| Compound | Space group | System | Functional | Remark | Result |
|---|---|---|---|---|---|
| alpha-gallium nitride | - | interstitial H paired with Sc incorporated on the Ga sublattice, minimum-energy configuration at every charge state | HSE06 hybrid DFT | not checked against measurements | (+1/-1) charge transition level above the VBM at -1.5% hydrostatic volume change 2.767 eV; (+1/-1) charge transition level above the VBM at +1.5% hydrostatic volume change 2.755 eV; (+1/-1) charge transition level above the VBM at -2% biaxial strain in the (001) plane 2.681 eV; (+1/-1) charge transition level above the VBM at +2% biaxial strain in the (001) plane 2.691 eV; thermodynamic transition level (+1/-1) relative to the valence band maximum, uniaxial stress along [100] giving -1% strain, energetically preferred orientation 2.713 eV; thermodynamic transition level (+1/-1) relative to the valence band maximum, uniaxial stress along [100] giving +1% strain, energetically preferred orientation 2.744 eV |
| bare RuO2(110) | - | etch step *Ru + *OH + HCl(g) → *Ru-Cl + H2O(g) (HCl turning OH into H2O; once the site has reacted with 1 HCl), 1.18 nm² cell | r²SCAN+rVV10 | not checked against measurements; a better way to the gas may need less; r2SCAN+rVV10's magnetism here may be an artefact | reaction energy of the product desorption step 2.48 eV |
| Mn_3 on F-terminated TiN(111), F filling every site of the next N layer | - | lowest-energy non-flat-lying structure | r²SCAN+rVV10 | an idealized termination | minimum Mn-Mn interatomic distance in the cluster 2.54 Å; shortest bond length to surface F 2.06 Å; Q_Bader of the cluster 0.95 e; μ_spin(cluster), Hirshfeld 3.9 μB; adhesion energy relative to the free cluster frozen in its supported geometry (positive = bound) 1.24 eV |
| Hf0.5Zr0.5O2 + 18.8 at.% Ho (cation basis), orthorhombic Pbca, antipolar, with 4.69% of O sites empty to balance the dopant charge | - | fully relaxed, single Hf13Zr13Ho6O61 SQS | HSE06 on r²SCAN+rVV10 geometries | not checked against measurements; the antipolar phase is strongly distorted; a more distorted form of the stress-free antipolar phase is lower; 4f levels left out | calculated E_gap (counting any defect levels) 5.37 eV |
| ruthenium monosilicide (RuSi) | No. 221 | vacancy-assisted Ag migration, on the Ru sublattice, in a pair with one Ru vacancy | optB86b-vdW on r²SCAN geometries | not checked against measurements; may not be converged with the cell's size | solute–vacancy binding energy (positive = attractive) 0.30 eV |
| amorphous In-Ga-O with In:Ga = 1:5 | - | O atom (bonded to 3 Ga; 3.39 Å from the defect) at an O vacancy holding one H (charge +1; as H on metal; the missing O was bonded to 1 In and 2 Ga; nearest metals Ga at 1.7 Å, In at 2.2 Å, Ga at 2.8 Å, Ga at 3.0 Å and Ga at 3.3 Å) | HSE06 on r²SCAN geometries | such values missed their lab check; a learned potential made the glass; includes a lasting rearrangement of the glass | ¹⁷O quadrupole coupling C_Q (eQV_zz/h) 5.86 MHz |
| O3 adsorbed on Ru(10-15) precovered with 1.2 dmbd per nm² | - | 1.69 nm² cell, dmbd: 2,3-dimethylbutadiene | rev-vdW-DF2 | includes a transfer of charge that depends on the cell, and is probably overstated; an adsorbed state may be short-lived; only a state on top of the layer, and a chemisorbed one may have been missed; it may split as it lands | maximum O-O bond length within the adsorbate 1.32 Å |
| bare monoclinic ZrO2(001) | - | ordered monolayer of the phosphonic acid C12H27O3P (R-PO(OH)2 → RPO3H* + H*, R = dodecyl, H* on a surface anion), 3.73 molecules per nm², 1 per cell | rev-vdW-DF2 | this kind of calculation missed its lab check; includes a rearrangement of the surface | monolayer thickness (top atom of the uncoated surface to top atom of the molecules, excluding H) 12.1 Å |
| diamond cubic silicon | - | substitutional S paired with substitutional Au, charge +1, spin 1, about C3v symmetry, nucleus: Si with 4 Si at 2.35 to 2.36 Å, 7.7 Å from the atom with the most spin, mean of 6 alike | PBEsol on HSE06 geometries | the ground state is unsure | Voronoi spin population of the atom 0.017 electrons |
| diamond(110) with H covering the rest of the surface | - | reaction C2H2(g) → C2H2* (addition to dangling bonds; one C atom bonds to the bare site) at a bare C atom, an adjacent carbon terminated by hydrogen, lateral cell area 1.07 nm² | HSE06-D3(BJ)//r²SCAN+rVV10 with a ωB97M-V cluster correction | not checked against measurements | E(pre-reaction complex) − E(surface) − E(gas-phase reactant) -0.24 eV; ΔE from reactants at infinite separation to product -0.44 eV |
| monoclinic hafnia | No. 14 | Sr incorporated on the Hf sublattice paired with Nb incorporated on the Hf sublattice, charge -2, spin 1/2, about C1 symmetry, nucleus: Sr with 7 O at 2.29 to 2.47 Å, part of the defect, 3.31 Å from the atom with the most spin | HSE06 hybrid DFT | the isotropic part lacks core polarization | ⁸⁷Sr Fermi contact constant a -0.14 MHz; dipolar hyperfine coupling constant T of ⁸⁷Sr (A∥ = a_iso + 2T) -0.10 MHz |
| InAlP2 | P-4m2 | Cu on Al's site | r²SCAN with HSE06 band edges | not converged with the cell's size; less sure for a partly filled d or f shell; this method missed its lab check | acceptor level (0/-1) above E_v 0.54 eV; acceptor level (0/-1) below E_c 1.73 eV |
| freestanding Hf0.5Zr0.5O2 membrane with (100) faces and 6 cation layers, derived from the antipolar orthorhombic Pbca polymorph | - | 10.0 x 5.2 x 5.1 Å reference cell for hkl, interleaved Hf and Zr planes, top and bottom surfaces each with 2 HCl adsorbed per 27 Å² cell | one-shot HSE06 on r²SCAN+rVV10 orbitals and geometries | not checked against measurements; the bare film is only metastable | energy of adsorption on the initially bare film, per HCl (negative when energetically favoured) -1.644 eV |
| gaseous Ru(N2) | - | name: (dinitrogen)ruthenium | G0W0@ωB97X-D3(BJ)//ωB97X-D3(BJ) | not checked against measurements | ionisation energy of occupied level 7, counted from the highest, degenerate levels grouped 14.6 eV; ionisation energy of occupied level 8, counted from the highest, degenerate levels grouped 15.2 eV; ionisation energy of occupied level 9, counted from the highest, degenerate levels grouped 18.9 eV; ionisation energy of occupied level 10, counted from the highest, degenerate levels grouped 33.1 eV |
| short-circuited ZrN(111)/Zn0.67Mg0.33O(0001)/ZrN(111) capacitor with a wurtzite film and Zr-terminated electrodes | - | 8 cation planes thick, ordered alloy with zigzag chains of the rarer cation, rock-salt ZrN strained to fit the film, single domain, at the interface that the polarization points away from | r²SCAN+rVV10 | not checked against measurements; an interface reacted | distance along the interface normal from the film's last cations to the 1st electrode layer 3.22 Å; buckling of the first electrode layer 0.02 Å; area-normalized Bader charge of the adjacent half-electrode 13.02 e/nm²; mean Bader charge on the outermost oxygen atoms of the film -1.42 e; max. height of film O above the film's terminating cation layer 2.15 Å |
| adsorbate-free Pt (111) facet | - | C atom (bonded to O and 2 C) of intact adsorbed acetylacetone (enol), adsorbate coverage of 0.94 per nm² | RPBE ΔSCF on r²SCAN+rVV10 geometries | its lab check passed, but had no case like this | BE(C 1s) relative to the Fermi edge with single-line experimental calibration 285.64 eV |
| Co(0001) (clean surface) | - | ordered monolayer of the thiol C6H5F9S (R-SH → RS* + ½ H2, R = 1H,1H,2H,2H-perfluorohexyl) | rev-vdW-DF2 | not checked against measurements; a small difference, which magnifies errors | differential reaction energy per molecule from 2.72 to 3.17 molecules/nm² (negative = favorable) -2.2 eV; differential reaction energy per molecule from 3.17 to 3.81 molecules/nm² (negative = favorable) -2.3 eV |
| the reaction SiI2N(CH3)2* → N(CH3)2* + SiI2* on Si-terminated Mo5Si3(110) | - | - | harmonic transition-state theory on r²SCAN+rVV10//rev-vdW-DF2 | the same calculation in rev-vdW-DF2 missed its lab check on barriers | decadic logarithm of the forward rate coefficient in s⁻¹ at 200 °C 8.1; decadic logarithm of the forward rate coefficient in s⁻¹ at 300 °C 9.1; decadic logarithm of the forward rate coefficient in s⁻¹ at 400 °C 9.8; lg(k_rev/s⁻¹) at 300 °C, site-normalised, unit coverages 2.0 |
| N out-diffusion at the Al/Rh-terminated RhAl(110) surface | - | N coverage 1.3 nm⁻², lowest-energy subsurface site (depth ≤ 2.15 Å) → lowest-energy adsorption site | rev-vdW-DF2 + harmonic transition-state theory | not checked against measurements | decimal logarithm of the rate constant k in reciprocal seconds at 200 °C 10.0; decimal logarithm of the rate constant k in reciprocal seconds at 300 °C 10.5; decimal logarithm of the rate constant k in reciprocal seconds at 400 °C 10.9 |
| the first transition state in the aqueous cleavage of the Si-O bond of SiF3-OTi(OH)3 (a cluster model of a silicate of Ti) by HF | - | 3 further explicit waters, etchant at 1 mol/L, associative path; at this point: Si-F forms | ωB97M-V/SMD//B3LYP-D4 | - | WBI(Si–O_leaving) 0.85; net atomic charge of the silicon centre from intrinsic atomic orbitals 2.08 e; intrinsic atomic orbital (IAO) charge of the departing oxygen -0.92 e; Wiberg bond index of the forming Si–F bond 0.10 |
| I transfer to the surface (SiH2I2* → SiH2I* + I*) on the Si-terminated TaSi2(10-12) slab with a preadsorbed Br layer of 7.9 atoms nm⁻² | - | A = 1.53 nm² | harmonic transition-state theory on rev-vdW-DF2 | this method missed its lab check on clean surfaces' barriers; the layer has a lower arrangement that the search missed; the surface itself rearranges; the layer rearranges into a higher form than its reference, and a lower one may exist; may include a further rebuilding of the surface; only an estimate, as no saddle converged | log10(reaction probability per collision from the gas) at 300 °C, site blocking by the layer ignored -22.8 |
| the aqueous oxidation of the Ge-Si bond of GeH2-Si on an edge of a ten-atom cage cut from silicon and capped with H, as on a (100) face, with Si elsewhere (a cluster model of SiGe) by H2O2 | - | 3 further explicit waters, etchant at 1 mol/L, multistep oxidation | PBE0-D3(BJ)/SMD//B3LYP-D4 | this method missed its lab check | reactant-complex free energy at 25 °C, referenced to the free reactants 25.4 kJ/mol; ΔG(INT) vs. separated reactants (bond intact, 25 °C) 95.0 kJ/mol; Gibbs energy of the second transition state relative to the separated reactants (Ge-O forms, Ge-Si breaks, O-O breaks and H transfer, 25 °C) 119.3 kJ/mol; G_rel of the product complex (25 °C, reference: infinitely separated reactants) -355.4 kJ/mol |
| amorphous In-Ga-O with In:Ga = 1:2 | - | In atom (with a share of the trapped electrons; neighbours O at 2.17, 2.29, 2.31 and 2.34 Å; nearest metal Ga at 2.60 Å; 3.25 Å from the defect) at interstitial H (charge -1; as a hydroxyl; nearest metals Ga at 2.4 Å, Ga at 2.5 Å, Ga at 2.6 Å, Ga at 2.6 Å and In at 2.8 Å) | r2SCAN meta-GGA | not checked against measurements; a learned potential made the glass; metals trap two of the electrons, and in HSE06 such forms are almost never as stable as charge +1; includes a lasting rearrangement of the glass; without the cell's charged background, about 0.2 eV higher per unit of positive charge; with the core hole its sign may differ | initial-state In 1s core-level shift (CLS) from the mean In binding energy in the defect-free film 0.25 eV; initial-state contribution to the In 1s binding energy shift, referenced to the same atom with no defect present 0.20 eV |
| the gas-phase ligand exchange RuCl4 + AlI3 → RuCl3I + AlClI2 | - | - | transition-state theory with Eckart tunneling on ωB97M-V//ωB97X-D3(BJ) | not checked against measurements; in ωB97M-V at 300 °C it's limited by collisions, so only an upper bound; a ground state's spin is unsure; overstated, as the saddle lies below the reactants | log10(k_∞/k_coll) at 100 °C 0.0; log10(k_∞/k_coll) at 200 °C 0.0; log10(k_∞/k_coll) at 300 °C 0.0; log10(k_∞/k_coll) at 400 °C -0.1 |